Q: What does optB88-vdW//rev-vdW-DF2 give for SiHCl2 on iPr-amd-precovered Ni/Si-terminated NiSi(111) (1.3 iPr-amd/nm²) (1.54 nm² cell, iPr-amd: N,N'-diisopropylacetamidinate) (remark: the same calculation in rev-vdW-DF2 missed its lab check on clean surfaces; the clean surface's cell may differ in width)?
A: The change in adsorption energy from the clean surface (positive if weaker) is 0.00 eV.

Q: What does optB88-vdW//rev-vdW-DF2 give for RuO(cymene) adsorbed on Ru(10-15) precovered with 8.9 O per nm² (1.69 nm² cell, cymene: p-cymene) (remark: the same calculation in rev-vdW-DF2 missed its lab check on clean surfaces; the layer rearranges into a higher form than its reference, and a lower one may exist; a bond is so stretched that an adsorbate may be little more than its pieces; the layer has a lower arrangement that the search missed; the search may have missed a lower arrangement of the layer; it binds differently on the clean surface)?
A: The change in adsorption energy from the clean surface (positive if weaker) is 1.25 eV.

Q: What does r²SCAN+rVV10//rev-vdW-DF2 give for AlH3(N(CH3)3) adsorbed on Mo(110) precovered with 3.6 N(CH3)2 per nm² (surface cell area 1.12 nm²) (remark: the same calculation in rev-vdW-DF2 missed its lab check on clean surfaces; the layer rearranges into a higher form than its reference, and a lower one may exist; it may split as it lands; an adsorbed state may be short-lived)?
A: The change in adsorption energy from the clean surface (positive if weaker) is 1.29 eV.

Task: estimate the r²SCAN+rVV10//rev-vdW-DF2 result for HCO adsorbed on the (111) face of rhodium with an existing adlayer of 1.9 acac/nm² (1.57 nm² cell, acac: acetylacetonate) (remark: the same calculation in rev-vdW-DF2 missed its lab check on clean surfaces; an adsorbed state may be short-lived; the slab's lower magnetic state isn't used; the clean surface's cell may differ in width).
Answer: change in adsorption energy from the clean surface (positive if weaker) 0.05 eV